- a C vacancy near the interface of SiO2 on 4H-SiC(1-100), 5.6 Å into the 4H-SiC from interface 1, at a site bonded to 4 Si: HSE06 (remark: one site in one model; a metastable level; not converged with the cell's size; an unsure charge correction; this method missed its lab check) Fermi level above the 4H-SiC VBM at which charge states 0 and -2 have equal formation energy 2.44 eV, Fermi level above the 4H-SiC VBM at which charge states -1 and -2 have equal formation energy 2.22 eV, energy of the 4H-SiC CBM above the -1/-2 transition level 0.92 eV, (-1/-2) charge transition level above the VBM of amorphous SiO2 4.37 eV, separation between the amorphous SiO2 conduction-band edge and the -1/-2 trap level, E_C − E_t 3.10 eV, Fermi level above the 4H-SiC VBM at which charge states -2 and -3 have equal formation energy 2.37 eV